Calculated properties

Ga3 Ni3 Sn1 Zn1 (R-3m, no. 166)
functional: DFT-r2SCAN
magnetic moment per atom: 0.00 μ_B/atom

As1 Mn1 (F-43m, no. 216)
functional: DFT-r2SCAN
ρ_calc: 4.61 g/cc
energy above the lowest-energy combination of other phases: 282 meV atom⁻¹
crystal binding energy relative to isolated atoms: 3.21 eV/atom
total density of states (TDOS) at EF: 0.35 per eV per atom
lab value: As1 Mn1 (P63/mmc): density 6.3 g/cm³

Co1 Cr1 Mg1 O4 (Imma, no. 74)
functional: DFT-r2SCAN
formation energy per atom: -2.22 eV/atom

F4 H2 Sr1 (Fddd, no. 70)
functional: DFT-r2SCAN
volume per atom: 12.3 Å³/atom

(-121)-oriented Ge3 Mg1 O7 surface (P-1, no. 2)
functional: DFT-r2SCAN
surface energy per unit area: 1.04 J m-2

CsNaSiAs2 (Fddd), (103) surface
functional: DFT-r2SCAN
surface energy per unit area: 0.27 J m-2

Al2 Se4 Ta1 (P-3m1, no. 164)
functional: r2SCAN+rVV10
energy per unit area required to peel a layer from the bulk: 16.9 meV/Å^2

Ga2 Ge1 Te1 (I-42d, no. 122), face: (0 0 1)
functional: r2SCAN+rVV10
{001} Wulff area fraction: 0.0 %